First-principles data

RPBE + harmonic transition-state theory on rescaled r2SCAN geometries and vibrations run on ZrSi2 [Cmcm], He migration by the interstitial mechanism, in the fastest direction, along [001], under 1 bar of He, as if the solution stayed dilute and no compound formed (remark: not checked against measurements; reaching this path from the most stable site may cost more) finished: log10 of the permeability in atoms/(m s) (100 °C) = -44.1, log10 of the permeability in atoms/(m s) (400 °C) = -17.5, log10 of the permeability in atoms/(m s) (800 °C) = -5.0
r2SCAN run on hafnium carbide [Fm-3m, cubic], vacancy-mediated migration of rhodium, substitutional on the Hf site, paired with V_Hf (remark: not checked against measurements) finished: solute-vacancy binding energy (positive if they attract) = 1.35 eV
PBEsol run on α-cristobalite SiO2(101) slab bearing 4.9 single silanols (≡Si-OH) per square nanometer of surface, band of the Si-O stretch of OH bonded to Si (mixed with the bend of OH bonded to Si; motion of the slab's own bonds; 6 modes per cell) at the reacting site before the step O-H* + HfCp2Me2 → O-Hf(C5H5)2Me* + CH4, simulation cell of 1.6 nm² finished: mean length of the stretching bonds = 1.641 Å
r2SCAN on HSE06 geometries run on zinc oxide, Ag_Zn-N_O associate, charge +3, spin 1/2, about Cs symmetry, nucleus: Zn with 3 O at 1.89 to 1.90 Å, 2.55 Å from the atom with the most spin finished: quadrupole coupling eQVzz/h of ⁶⁷Zn = 62.2 MHz, net spin on the atom (in its Voronoi cell) = 0.001 electrons
ωB97M-V/SMD//B3LYP-D4 run on F⁻-assisted Si–Ge bond oxidation by H2O2 in water for the SiH3-GeH3 cluster model of SiGe, +3 explicit H2O, [preassociated etchant] = 1 M, stepwise oxidation (remark: this method missed its lab check) finished: electronic energy of the reactant complex relative to the separated reactants = -17.2 kJ/mol, electronic energy of the first transition state relative to the separated reactants (Si-O forms and 2 H transfers) = 36.7 kJ/mol, electronic energy of the intermediate relative to the separated reactants (adduct) = 27.9 kJ/mol, electronic energy of the second transition state relative to the separated reactants (Ge-O forms, Si-Ge breaks, O-O breaks and H transfer) = 63.5 kJ/mol, electronic energy of the product complex relative to the separated reactants = -450.2 kJ/mol
DD-RSH-CAM run on MgZn7Se8 [F-43m, cubic], Ti_i, alloy with an ordered atomic arrangement (remark: a lower state may be missing; less sure for a partly filled d or f shell; a charge may not be stable; this method missed its lab check) finished: transition level above valence band (+3/+2) = 0.29 eV, transition level below conduction band (+3/+2) = 2.91 eV
HISS run on gallium phosphide, Zr_Ga, net spin moment: 1 μB for charge 0, 2 μB for charge -1 (remark: such barriers missed their lab check, and real ones can be far lower) finished: classical capture barrier from the configuration-coordinate curves (electron capture at charge 0) = 0.14 eV, Marcus capture barrier (electron capture at charge 0) = 0.13 eV
harmonic transition-state theory on rev-vdW-DF2 run on reaction NiCp(NO)* → Ni(NO)* + (Cp)* on Ni-terminated δ-Ni2Si(100) (axes b < a < c) precovered with 3.8 Cl per nm², A = 1.05 nm² (remark: this method missed its lab check on clean surfaces' barriers; the barrier may be too high, as the path starts above the reactants' lowest state; the layer rearranges into a higher form than its reference, and a lower one may exist; may be too fast, as any rise to the separated fragments isn't counted) finished: log10 of the reaction probability per collision from the gas (300 °C, if the layer doesn't block it) = 0.0
DD-r2SCAN run on silicon, C_Si-C_Si associate, net spin moment: 0 μB for charge 0, 1 μB for charge -1 (remark: the spin is unsure; may be a broken-symmetry spin state; the pair isn't bound at some charges; such values missed their lab check) finished: vertical emission energy if radiative (electron capture at charge 0) = 0.52 eV, vertical photoionization energy (electron release from charge -1) = 0.68 eV, vertical emission energy if radiative (hole capture at charge -1) = 0.47 eV, vertical photoionization energy (hole release from charge 0) = 0.63 eV
r2SCAN run on AlP (F-43m) with Be on 3.12% of the Al sites (7.6×10²⁰ cm⁻³), periodic array of neutral dopants, at the undoped r2SCAN lattice (remark: not checked against measurements) finished: change from spin-orbit coupling in the Fermi level's depth in the band (undoped host with as many holes in rigid bands) = 0.019 eV
RPBE on r2SCAN+rVV10 geometries run on one zirconium atom on free-standing monolayer 1H-MoSe2 with a vacancy of one molybdenum and all its six selenium neighbours (remark: not checked against measurements; the empty opening is metastable; leaving the opening costs more) finished: barrier to pass through the sheet from its deepest site = 0.21 eV
r2SCAN with half a core hole run on amorphous In-Ga oxide (In:Ga = 1:2), O atom (neighbours Ga at 1.88 Å (which has 5 O), Ga at 1.90 Å (4 O), Ga at 1.92 Å (4 O)), defect-free, quenched sample 4, 1 eV broadening, energy scale calibrated to ZnO's measured peak (remark: not checked against measurements; a learned potential made the glass) finished: peak cross-section of the O K-edge absorption (1st of 4 peaks) = 1.20 Mb, peak cross-section of the O K-edge absorption (2nd of 4 peaks) = 1.16 Mb, peak cross-section of the O K-edge absorption (3rd of 4 peaks) = 0.94 Mb, peak cross-section of the O K-edge absorption (4th of 4 peaks) = 0.49 Mb
r2SCAN run on a-In–Ga–Zn–O with cation ratio In:Ga:Zn = 2:3:1, Ga atom (bonded to 5 O; 3.81 Å from the defect) at interstitial H (charge -1; as H on metal; nearest metals In at 1.7 Å, Zn at 2.7 Å, Zn at 2.9 Å, Ga at 3.3 Å and Ga at 3.8 Å) (remark: such values missed their lab check; a learned potential made the glass; usually not the lowest form at this charge; includes a lasting rearrangement of the glass) finished: quadrupole coupling C_Q of ⁷¹Ga = 6.9 MHz, field-gradient asymmetry η = 0.86
r2SCAN+rVV10//rev-vdW-DF2 run on the reaction iPr-amd* → CH3CH(CH3)NCCH3* + CH3CH(CH3)N* on Al/Cu-terminated η2-CuAl(001) (axes b < c < a), iPr-amd: N,N'-diisopropylacetamidinate (remark: the same calculation in rev-vdW-DF2 missed its lab check) finished: activation barrier from the adsorbed reactant = 1.31 eV
PBEsol on HSE06 geometries run on monoclinic gallium oxide, Hf_Ga-Li_Ga associate, charge 0, spin 1/2, on the Ga site with 6 O at a mean 2.00 Å and the Ga site with 6 O at a mean 2.00 Å, about C1 symmetry, nucleus: Ga with 6 O at 1.93 to 2.06 Å, 2.06 Å from the atom with the most spin (remark: the isotropic part lacks core polarization) finished: isotropic ⁶⁹Ga hyperfine coupling a = -46.5 MHz, axial ⁶⁹Ga hyperfine coupling b (A∥ = a + 2b) = -0.54 MHz
optB86b-vdW on r2SCAN geometries run on RuSi [Pm-3m], K migration by the vacancy mechanism, on Ru's site, paired with a vacancy of Ru, rich limits set by the pure elements or spontaneous vacancies, ignoring other compounds (remark: the same calculation in r2SCAN missed its lab check; may not be converged with the cell's size; an upper bound; diffusion in real samples may be far faster) finished: activation energy of diffusion with equilibrium vacancies (Ru-rich) = 4.07 eV, activation energy of diffusion with equilibrium vacancies (Si-rich) = 3.47 eV
transition-state theory on r2SCAN+rVV10 run on Zn monomer at a close-packed step on Cu(100) (remark: this method missed its lab check on barriers; the prefactor is assumed, and may be tenfold off) finished: rate per path of descending the step by exchange (25 °C) = 420 s⁻¹, rate per path of descending the step by exchange (100 °C) = 43000 s⁻¹, rate per path of descending the step by exchange (250 °C) = 8.3e+06 s⁻¹, rate per path of descending the step by exchange (400 °C) = 1.5e+08 s⁻¹
HSE06 on r2SCAN geometries run on amorphous In-Ga oxide (In:Ga = 1:1), O atom (bonded to 2 In and 2 Ga; 2.91 Å from the defect) at interstitial H (charge +1; as a hydroxyl; nearest metals Ga at 2.5 Å, In at 2.6 Å, In at 2.9 Å, Ga at 3.1 Å and Ga at 3.2 Å) (remark: such values missed their lab check; a learned potential made the glass; the sign means little, as η is near 1) finished: quadrupole coupling C_Q of ¹⁷O = -2.43 MHz
DD-RSH-CAM run on MgZn3Se4 [P-43m, cubic], Re_Zn, alloy with an ordered atomic arrangement finished: distance from the Re atom to its nearest neighbour, Se (charge 0) = 2.56 Å, displacement of the Re atom from the lattice site (charge 0) = 0.07 Å
HSE06 run on V_N near the Al2SiO5/GaN(0001) interface, 3.5 Å into GaN from interface 2, N-face GaN (000-1) / Al2SiO5, 4-fold Ga coordination (remark: one site in one model; one charge is only metastable; this method missed its lab check; includes rebonding) finished: vertical level above valence band of GaN (charge 0 to +1) = 2.26 eV, relaxation energy after the vertical transition (charge 0 to +1) = 1.14 eV, mass-weighted displacement ΔQ between the charge states (+1/0) = 12.7 amu^½ Å
PBEsol run on H2S/zb-ZnS(110) (one molecule per top-layer Zn, 1/3 dissociated into SH and H), band of the skeletal bend at Mo bonded to Cl, two O and S (one mode per cell) at the reacting site after the step S-H* + MoO2Cl2 → S-MoO2Cl* + HCl, simulation cell of 1.2 nm² (remark: not checked against measurements; the product may have lower forms) finished: infrared intensity (per cell, field normal to the surface) = 0.2 km/mol
transition-state theory on rev-vdW-DF2//r2SCAN+rVV10 run on hydroxylated α-Al2O3(0001), with 15.3 bridging OH per nm², reaction O-ZrCl3* + H2O → O-ZrCl2(OH)* + HCl (co-reactant's ligand exchange; following O-H* + ZrCl4 → O-ZrCl3* + HCl; the grafted Zr is bonded to one O and two OH of the surface), simulation cell of area 1.37 nm² (remark: r2SCAN+rVV10 missed its lab check on barriers; the products lie above the transition state) finished: log10 of the rate of crossing the barrier in s⁻¹ (from the gas at 1 Torr, per free site, 100 °C) = 3.9, log10 of the rate of crossing the barrier in s⁻¹ (from the gas at 1 Torr, per free site, 200 °C) = 3.8, log10 of the rate of crossing the barrier in s⁻¹ (from the gas at 1 Torr, per free site, 300 °C) = 3.7, log10 of the rate of crossing the barrier in s⁻¹ (from the gas at 1 Torr, per free site, 400 °C) = 3.7, log10 of the rate constant of crossing the barrier in s⁻¹ (from the adsorbed state, 100 °C) = 5.0, log10 of the rate constant of crossing the barrier in s⁻¹ (from the adsorbed state, 200 °C) = 6.8
G0W0@ωB97X-D3(BJ)//ωB97X-D3(BJ) run on gaseous Ir(C5Me5)(CO), name: carbonyl(pentamethylcyclopentadienyl)iridium (remark: not checked against measurements; a ground state's spin is unsure) finished: binding energy of occupied level 31 (counted from the highest, with levels of like energy grouped) = 27.4 eV, binding energy of occupied level 32 (counted from the highest, with levels of like energy grouped) = 33.3 eV
HSE06 run on gallium nitride, Mn_Ga-P_N associate, charge +2, spin 1, about C3v symmetry, nucleus: Ga with 3 N at 1.92 Å and 1 P at 2.27 Å, 3.7 Å from the atom with the most spin, mean of 3 alike (remark: the isotropic part lacks core polarization) finished: isotropic ⁶⁹Ga hyperfine coupling a = 12.0 MHz, axial ⁶⁹Ga hyperfine coupling b (A∥ = a + 2b) = 1.54 MHz